DFT results

compound & case & functional & remark & result \\
\hline
Hf$_{0.5}$Zr$_{0.5}$O$_{2}$ + 3.12 at.% Ca (cation basis), orthorhombic Pbca, antipolar, with 1.56% of O sites empty to balance the dopant charge & clamped to the polar phase's (001) plane at 0% biaxial strain, in its own lowest orientation, one quasi-random Zr16Hf15CaO63 cell & LDA & not checked against measurements & shortest pseudocubic lattice parameter 5.001 Å; intermediate edge length of the pseudocubic cell 5.027 Å; longest pseudocubic lattice constant 5.199 Å \\
the reaction SiFN(CH3)2* → SiN(CH3)2* + F* on Si-terminated C54-TiSi2(111) & - & harmonic transition-state theory on r²SCAN+rVV10//rev-vdW-DF2 & the same calculation in rev-vdW-DF2 missed its lab check on barriers & log10 k$_{f}$(200 °C) in s⁻¹ 4.6; log10 k$_{f}$(300 °C) in s⁻¹ 6.3; log10 k$_{f}$(400 °C) in s⁻¹ 7.4; log10 of the reverse rate coefficient in s⁻¹ per surface site at 300 °C, for unit coverages of the reacting species 9.4 \\
hexagonal germania & magnesium at an interstitial site & HSE06 & a further charge may be stable; a lower state may be missing; this method missed its lab check & most positive stable charge state 2 e; q$_{min}$ (lowest stable charge state) 0.00 e \\
a-InGaZnO$_{4}$ (low density, 5.53 g/cc) & O atom (bonded to 1 Ga and 2 Zn at 1.91 to 1.97 Å), defect-free, quenched sample 2 & LAK on r²SCAN geometries & such values missed their lab check; a learned potential made the glass & ¹⁷O QCC (C_Q) -3.19 MHz \\